Within r2SCAN+rVV10, Fm-3m Li2Te(111) on Pnma SnSe(100) is found to have a work of separation of 0.366 J/m², a shortest distance across of 2.77 Å and an interface dipole of -0.295 eV.

Sc₆In₂O (Fm-3m) was studied in r²SCAN, where its shear modulus equals 43 GPa and its Young's modulus equals 110 GPa.

I-42d zinc germanium phosphide (100) deposited on P-1 HZO (001) [baddeleyite (001)] was studied in r2SCAN+rVV10, where its work of separation equals 1.28 J/m², its shortest distance across equals 1.87 Å and its interface dipole equals 0.147 eV.

I-42m copper cadmium tin sulfide (001)/Fm-3m calcium fluoride (110) was studied in r2SCAN+rVV10 with HSE06 band edges, where its valence offset (film less substrate) equals 4.38 eV and its conduction offset (film less substrate) equals -4.04 eV.

Fm-3m scandium nitride (100)/C2/m scandium disilicate (010) was studied in r2SCAN+rVV10 with HSE06 band edges, where its valence offset (film less substrate) equals 3.42 eV and its conduction offset (film less substrate) equals -2.05 eV.

Fm-3m xenon (100)/Fm-3m cesium fluoride (100) was studied in r2SCAN+rVV10 with HSE06 band edges, where its valence offset (film less substrate) equals -0.996 eV and its conduction offset (film less substrate) equals -1.37 eV.

Within r²SCAN, Hf₈Ga₄N (P4/mmm) is found to have a density of 12.05 g/cm³, an energy above competing phases of 189 meV/atom, a cohesive energy of 5.72 eV/atom and a states at Fermi level of 0.44 per eV per atom.

Within DFT-LDA, Hf3SiC2 (P63/mmc) (compare: mixture) is found to have a calculated band gap in LDA of 0.00 eV.

Immm Ti₃B₄ (001) deposited on Pm-3m scandium trialuminide (111) was studied in r2SCAN+rVV10, where its work of separation equals 2.63 J/m², its shortest distance across equals 2.37 Å and its contact potential equals -0.555 eV.

B4C (Cm) was studied in r2SCAN+rVV10, where its net magnetic moment equals 0.00 μB per atom.

I41md TaAs(103) on F-43m ZnS(110), fit 2 was studied in r2SCAN+rVV10 (remark: this method failed a lab check: work of separation), where its work of separation equals 0.568 J/m².

Within r2SCAN+rVV10 with HSE06 band edges, I4₁/amd titanium dioxide (112)/Cmce Bi₂TeO₆ (010) is found to have a valence offset (film less substrate) of -0.290 eV and a conduction offset (film less substrate) of 0.336 eV.

Within r²SCAN, Sr₂BeSi₂O₇ (P4₂/mnm) is found to have a shear modulus of 53 GPa and a Young's modulus of 137 GPa.

CaLuThB₃N₆ (P-1) was studied in HSE, where its calculated band gap equals 3.16 eV.

Within HSE, Sr₂CaCd₂Sb₂F₄ (I4/mmm) is found to have a complexity factor of the holes in HSE06 of 3.5, a hole mass in HSE06, in the lightest direction of 0.23 mₑ, a least vertical distance from the holes' band to the next, near its edge, in HSE06 of 0.42 eV, an assured complexity factor of the holes in HSE06 of 3.5 and an assured density-of-states mass of the holes in HSE06 of 0.81 mₑ.

a film of Im-3m tantalum (100) on P6₃mc gallium nitride (10-10) was studied in r2SCAN+rVV10 with HSE06 band edges (remark: this method failed a lab check: a barrier's change between two metals on one substrate), where its electron barrier equals 0.643 eV and its hole barrier equals 2.56 eV.

Within r²SCAN, Mo₂Ni₃P (Fd-3m) is found to have a density of 8.20 g/cm³, an energy above competing phases of 629 meV/atom, a cohesive energy of 4.47 eV/atom and a states at Fermi level of 1.06 per eV per atom. Experiment gives Mo2Ni3P (MgZn2 type, P63/mmc) a density of 9.15 g/cm³ (X-ray density, X-ray diffraction).

TaV₂Al (Fm-3m) was studied in r²SCAN, where its volume equals 15.4 Å³ per atom.

Within r2SCAN+rVV10 with HSE06 band edges, a film of P4₂/mnm iridium oxide (110) on Fm-3m rubidium chloride (100) (remark: this method failed a lab check: a barrier's change between two metals on one substrate) is found to have an electron barrier of 3.21 eV and a hole barrier of 3.09 eV.

Y4HfC9 (I4/mmm) was studied in r²SCAN, where its volume equals 13.6 Å³ per atom.

Within GGA-PBEsol, TiW₂C (P4/nmm) is found to have a bulk modulus of 274 GPa.

Within r2SCAN with hybrid band edges, the a-Ca₀.₆Si₀.₄O₁.₀₂N₀.₂₅/4H-SiC interface (remark: a learned potential made the glass; this method failed a lab check: barrier for electrons) is found to have an electron barrier of 0.760 eV.

Within r²SCAN, D022 ZrAl₃ (I4/mmm) is found to have a density of 4.09 g/cm³, an energy above competing phases of 32 meV/atom, a cohesive energy of 4.61 eV/atom and a states at Fermi level of 0.31 per eV per atom. As measured, ZrAl3 (tetragonal, I4/mmm) has a density of 4.1 g/cm³.

Fm-3m platinum (111) deposited on P2/c indium tantalate (110) was studied in r2SCAN+rVV10 (remark: this method failed a lab check: work of separation), where its work of separation equals 1.40 J/m².

Within r2SCAN+rVV10, the interface between tungsten (110) and corundum-structured alumina (11−20) (remark: this method failed a lab check: a work of adhesion's change between two substrates) is found to have a work of separation of 2.09 J/m², a work of adhesion (at most twice the metal's surface energy) of 2.09 J/m² and a contact angle of 118 degrees.

R-3m nickel chloride (0001)/P6₃/mmc tungsten diselenide (0001) was studied in r2SCAN+rVV10 with HSE06 band edges, where its valence offset (film less substrate) equals -2.92 eV and its conduction offset (film less substrate) equals -0.101 eV.

Lu₂AgGa₃ (P3m1) was studied in r²SCAN, where its density equals 9.37 g/cm³, its energy above competing phases equals 8 meV/atom, its cohesive energy equals 3.91 eV/atom and its states at Fermi level equals 0.22 per eV per atom.

Within r2SCAN+rVV10 with HSE06 band edges, a film of P4/mmm MnIr (110) on Pm-3m strontium titanate (110), coincidence cell 2 (remark: this method failed a lab check: a barrier's change between two metals on one substrate) is found to have an electron barrier of 0.222 eV and a hole barrier of 3.11 eV.

Tl on InAs(110) was studied in r2SCAN with HSE06 band edges (remark: this method failed a lab check: a barrier's change between two contacts on one III–V crystal; this method failed a lab check: a barrier's change between two nitrides or other such compounds on Si or Ge), where its electron barrier equals -0.304 eV and its hole barrier equals 0.554 eV.

Within r²SCAN, a (001) slab of nickelphosphide (Ni₃P) (without spin polarization) is found to have a surface energy of 1.92 J/m².

the interface between zirconium carbide and cadmium sulfide (10-10) was studied in r2SCAN with HSE06 band edges (remark: this method failed a lab check: a barrier's change between two contacts on one III–V crystal; this method failed a lab check: a barrier's change between two nitrides or other such compounds on Si or Ge), where its electron barrier equals -0.214 eV and its hole barrier equals 2.38 eV.

Within r²SCAN, RaNdFe₂O₅ (P4/mmm) (remark: 4f moments left out) is found to have a net magnetic moment of 0.00 μB per atom.